{"formula": "LaFe2Ge", "sg": "P63/mmc, no. 194", "xc": "PBEsol", "mean density of states in a window of roughly ±0.2 eV centred on E_F [states/eV per atom]": 0.637, "DOS spin polarization near E_F [%]": 8.45, "modulus of rigidity (Hill average) [GPa]": 43.78, "polycrystalline Young's modulus (Hill) [GPa]": 115.2, "C11 [GPa]": 230.2, "C12 [GPa]": 102.6}
{"formula": "U2NBiS2", "sg": "P-4m2", "xc": "SOGGA", "mean density of states in a window of roughly ±0.2 eV centred on E_F [states/eV per atom]": 1.635, "DOS spin polarization near E_F [%]": 68.41, "maximum site-projected spin moment [μ_B]": 2.173}